We ran DFT-r2SCAN on potassium diffusing by the vacancy mechanism in tantalum hemicarbide (P3̄m1, trigonal) (substitutional on the Ta site, paired with V_Ta) and found that its μ(K) in the lowest-energy state is 0 Bohr magnetons, its relaxation volume in the lowest-energy state is 4.0 Å3, its shortest K–C interatomic distance in the most stable configuration is 2.74 Å and its shortest K–Ta interatomic distance in the most stable configuration is 2.80 Å.